First-principles data

selenium [P3221, trigonal], 4.5 GPa by WC (remark: doubtful: it includes the strain energy of another functional's geometry) => enthalpy relative to the C2/m structure -53.90 meV/atom
InS [P-6m2], at 1.5 GPa by PET-MAD-S 1.6 (machine-learned potential) (remark: doubtful: it includes the strain energy of another functional's geometry) => enthalpy relative to the C2/m structure 5.98 meV/atom